Task: estimate the WC result for orthorhombic TaPt intermetallic (Cmcm, orthorhombic) (remark: doubtful: it includes the strain energy of another functional's geometry).
Answer: ΔE_f -0.57 eV per atom

Q: What does r²SCAN+D3(BJ) give for monoclinic Mo2S3Te (Pm, monoclinic)?
A: The ΔE_f is -0.85 eV per atom.

Q: What does MACE-MPA-0+D3(BJ) (machine-learned potential) give for monoclinic Zn3PCl2I (Pm, monoclinic)?
A: The ΔE_f is -0.79 eV per atom.

Q: What does MS-B86bl give for tetragonal barium titanium sulfide (Ba3Ti2S6) (I4/mmm, tetragonal) (remark: doubtful: it includes the strain energy of another functional's geometry)?
A: The ΔE_f is -1.75 eV per atom.